Calculations on a nitrogen atom occupying an oxygen lattice site (N_O) in m-ZrO₂ (charge +2, spin 1/2, on the O site with 3 Zr at a mean 2.09 Å, about C1 symmetry, nucleus: Zr with 7 O at 2.07 to 2.30 Å, 3.13 Å from the atom with the most spin) with DD-PBE0 on HSE06 geometries yield an e²qQ/h (⁹¹Zr) of -43.8 MHz and a spin-up minus spin-down electron count in the atom's Voronoi cell of 0.007 electrons. With r²SCAN on HSE06 geometries, we obtain for a native oxygen interstitial (Oᵢ) in ordered Hf₀.₅Zr₀.₅O₂ (space group Pc, monoclinic) (polar orthorhombic phase, Hf and Zr in alternate (001) planes, charge +1, spin 1/2, about C1 symmetry, nucleus: Zr with 7 O at 2.03 to 2.28 Å, 4.57 Å from the atom with the most spin) (remark: this charge is never the stable one) an e²qQ/h (⁹¹Zr) of 17.8 MHz and a spin-up minus spin-down electron count in the atom's Voronoi cell of 0.003 electrons.